Within r2SCAN, Al2 Sr1 Te4 [P4/nbm, no. 125] is found to have a direction-averaged optical dielectric constant of 6.354 and a long-wavelength index of refraction (isotropic average) of 2.521. Au3 Nb1 Se2 Te2 [Cmm2, no. 35] (lattice fixed to that of Ag3NbSe2Te2) was studied in PBEsol (remark: doubtful), where its direction-averaged optical dielectric constant equals 9.631 and its long-wavelength index of refraction (isotropic average) equals 3.103. Se1 Te4 Zn5 [I-4m2, no. 119] was studied in PBEsol (remark: doubtful), where its direction-averaged optical dielectric constant equals 8.853, its average lattice thermal conductivity at 300 K equals 12.03 W/(m K), its κ_lat ⊥ c at 300 K equals 13.25 W/(m K), its isotopically pure lattice thermal conductivity κ_pure at 300 K, averaged over x, y and z equals 12.42 W/(m K) and its long-wavelength index of refraction (isotropic average) equals 2.975. Sn1 Te4 Zn2 [I-4, no. 82] was studied in r²SCAN+D3(BJ) (remark: doubtful), where its direction-averaged optical dielectric constant equals 9.766 and its long-wavelength index of refraction (isotropic average) equals 3.125.